La4AlGa3O12 (P-1) was studied in HISS (remark: doubtful), where its harmonic mean of the directional hole effective masses equals 1.181 m0.
Within DFT-r2SCAN, a Ta-on-Te substitution in Ag₂TeSe₄ (Pbam, No. 55) (1 in 4) is found to have a unit-cell parameter a of 6.144 Å, a unit cell dimension b of 14.34 Å, a lattice constant c of 3.900 Å, an average distance from the impurity site to the 6 nearest atoms of 2.581 Å and a per-atom volume change ΔV/V_0 of -2.315 %.
Within DFT-r2SCAN, Cr₅Te₆Se₂ (C2/m, No. 12) is found to have a unit-cell parameter a of 12.38 Å, a unit cell dimension b of 7.804 Å and a lattice constant c of 8.993 Å.
Within DFT-r2SCAN, a Cs-on-Ba substitution in Ba₂LaTaO₆ (R3̄, No. 148) (12.5% Cs) is found to have a theoretical maximum bandgap in the neighbourhood of the Fermi energy of 4.182 eV and a theoretical energy separation between the highest filled and lowest empty states of 0.000 eV.
A (112̄0) slab of IrB₃ (P6̄m2, No. 187) (4.4 Å film) was studied in DFT (LDA) (remark: doubtful: it includes the strain energy of another functional's geometry), where its E_surf equals 2.44 J m-2.
Within DFT-PBEsol, ZrRuPdGa (I-4m2) is found to have a theoretical band-gap energy of 0.00 eV.
Within MACE-MPA-0 (machine-learned potential), Y₂Co₂Ga (C2/c, No. 15) is found to have a G_H of 39.59 GPa, a Hill-averaged Young's modulus of 103.0 GPa, a Hill-averaged Poisson ratio of 0.300, an aggregate compressional wave velocity V_P of 4.592 km s⁻¹, a polycrystalline shear wave velocity of 2.453 km s⁻¹ and an elastic Debye temperature θ_D of 308.8 K.
Gd₂Co₂BC₃ (P1, No. 1) was studied in DFT-PBEsol, where its volume equals 12.2 A^3/atom.
Within DFT-HSE06, Sr₃Ca₃As₄P₂ (P6̄2m, No. 189) is found to have a ρ_calc of 3.700 g/cm^3, a mean NN distance of 2.736 Å, a unit-cell parameter a of 7.992 Å, a lattice constant c of 6.043 Å, a mean nearest-neighbour (NN) distance of calcium for a coordination number of 6 of 3.055 Å and a mean nearest-neighbour (NN) distance of strontium for a coordination number of 6 of 3.110 Å.
A (010) slab of Sr₅N₂S₂ (C2/m, No. 12) (9.7 Å film) was studied in r2SCAN+D3(BJ)+SOC, where its theoretical band-gap energy equals 1.02 eV.
Ca₂Ir₃AuGe₄ (P4̄m2, No. 115) was studied in DFT-r2SCAN, where its unit-cell parameter a equals 4.239 Å and its lattice constant c equals 10.29 Å.
Within DFT-HSE06, ordered Mg₀.₅Hg₀.₅Te (I4̄2d, No. 122) is found to have a volume of 34.5 A^3/atom.
Within r2SCAN+D3(BJ), a neutral Ca interstitial in CaPS₃ (R3̄, No. 148) (40-atom cell, from the pure elements) is found to have a defect formation energy of -1.02 eV.
Within DFT-PBEsol, the (101) surface of BaLa2O2 (I4/mmm) (8.1 Å film) is found to have an E_surf of 0.56 J m-2.
Within DD-RSH-CAM+SOC, ordered AlP₀.₆As₀.₄ (Cm, No. 8) is found to have a theoretical maximum bandgap in the neighbourhood of the Fermi energy of 2.208 eV and a theoretical energy separation between the highest filled and lowest empty states of 2.208 eV.
A neutral Nb vacancy defect in NbRhAu (I4mm, No. 107) (27-atom cell, from the pure elements) was studied in DFT-r2SCAN, where its defect formation energy equals 2.19 eV.
Within DFT-r2SCAN, a Zn-on-Cu substitution in CuAlSe₂ (P4₂/m, No. 84) (1 in 8) is found to have a net magnetic moment of the simulation cell (spin only) of 1 μ_B and a max. atomic spin moment m_s of 0.274 μ_B.
A (100) slab of RbCl₃ (P1̄, No. 2) (5.5 Å film) was studied in EV93, where its electron affinity equals 3.99 eV.
Sc₂Pt₄AlGe (Amm2, No. 38) was studied in DFT-PBEsol, where its formation energy per atom equals -1.08 eV atom⁻¹.
A (100)-oriented film of BaMgAsF (about 11 Å thick (on the ordered crystal's own axes), with P for the outermost As) was studied in HISS, where its theoretical direct gap E_g,dir equals 2.246 eV.
Within DFT (LDA), the (010) surface of NbPtSi (Pnma) (9.5 Å film) is found to have a work function φ of 4.86 eV.
Within DFT-HSE06, TaNb₂Mo₅ (I4/mmm, No. 139) is found to have an electronic DOS in a window of about ±0.2 eV centered on the Fermi energy of 0.446 states/eV per atom.
Within PET-OMat-S (machine-learned potential), MgHfCd₂ (P4/mmm, No. 123) is found to have a volume of 21.2 A^3/atom.
A neutral Zr antisite on the Nb site in HfZrNb₂S₈ (C2/m, No. 12) (24-atom cell) was studied in rVV10, where its electronic DOS in a window of about ±0.4 eV centered on the Fermi energy equals 0.366 states/eV per atom.